First-principles data

Ce-doped polar orthorhombic HfO$_{2}$ (Pca2₁) with Ce on 12.5% of cation sites, coherently strained (111) film, 0% biaxial, disorder represented by one Hf$_{28}$Ce$_{4}$O$_{64}$ quasirandom cell, single ferroelectric domain, 1-axis long, 3-axis parallel to the fluorite-referenced polarization; r2SCAN+rVV10 (remark: not checked against measurements); C44 91 GPa; C55 86 GPa; C66 123 GPa
HfSiO$_{4}$ in the amorphous state, reaction Si-O + H2 → Si-H + H-O of one molecule with one Si-O bond, attack at the Si of one SiO4 unit, 1.6 Å bond picked for low final-state energy, leaving O shared by 2 Si with a bridging angle of 130°; r2SCAN+rVV10 (remark: barely checked against measurements; a learned potential made the glass; probably about 0.2 eV too low, to judge by coupled cluster on molecules; the search is unsure in glasses with a metal; the attacked bond doesn't fully break); relative TS energy ΔE$_{TS}$ (w.r.t. the gas-phase reactant and guest-free glass) 1.62 eV; transition-state energy above the molecule's lowest state beside the bond 1.68 eV
iron at the Σ9 (114)[1-10] symmetric tilt grain boundary in bcc molybdenum, one solute per 0.84 nm² of boundary area; DFT (PBEsol) (remark: only its sign in r2SCAN was checked against measurements); Δ(2γ_int) per solute atom in the Rice-Wang model, solute in the as-cleaved position (negative = embrittling) 0.46 eV
2H-tungsten(IV) selenide, $\mathrm{Mg_{i}}$, dopant-favourable growth limit, μ_Mg − μ_Mg(elemental) = -2.03 eV; r2SCAN+rVV10 with HSE06 band edges (remark: a lower state may be missing; not checked against measurements); energy of formation for net charge +2 with the electron chemical potential at the VBM 1.33 eV; energy of formation for net charge +1 with the electron chemical potential at the VBM 2.53 eV; energy of formation for net charge 0 with the electron chemical potential at the VBM 3.94 eV; ΔH$_{f}$ (E$_{F}$ = E$_{VBM}$ + E$_{g}$/2) 2.83 eV